compound, space group, system, theory, remark, result
Cr3TiTe8, P-3m1, -, r2SCAN+rVV10, -, formation energy -0.47 eV per atom
Sm₂Cd₇, P-3m1, (0001) slab, RPBE, "on (0001), C nearest to Cd, O to Cd and Sm", energy of CO2's fragments side by side in RPBE 0.76 eV
Ti₄TaO₈, C2/m, -, r2SCAN+U+rVV10, -, largest atomic moment 1.17 μB; magnetisation 0.07 T
Zr₉C₄O₂, P-3c1, -, r²SCAN, the magnetic order is undecided, net magnetic moment 0.06 μB per atom